{"formula": "cubic diamond (C)", "case": "H at an interstitial site complexed with the C self-interstitial, charge 0, spin 1/2, about Cs symmetry, nucleus: C with 1 H at 1.01 Å and 3 C at 1.32 to 1.44 Å, part of the defect, 1.32 Å from the atom with the most spin", "xc": "hybrid DFT (HSE06)", "principal ¹³C hyperfine value (smallest in size) [MHz]": -24.6, "principal ¹³C hyperfine value (middle in size) [MHz]": -25.6, "principal ¹³C hyperfine value (largest in size) [MHz]": -32.2, "core-polarization part of the isotropic ¹³C hyperfine coupling [MHz]": 2.40}
{"formula": "4H-SiC", "sg": "P63mc", "case": "interstitial O, 4H polytype, charge +1, spin 1/2, about Cs symmetry, nucleus: C with 1 O at 1.39 Å and 2 Si at 1.81 Å, with the most spin", "xc": "hybrid DFT (HSE06)", "principal ¹³C hyperfine value (smallest in size) [MHz]": 2.66, "principal ¹³C hyperfine value (middle in size) [MHz]": 6.21, "principal ¹³C hyperfine value (largest in size) [MHz]": 215, "core-polarization part of the isotropic ¹³C hyperfine coupling [MHz]": -80.3}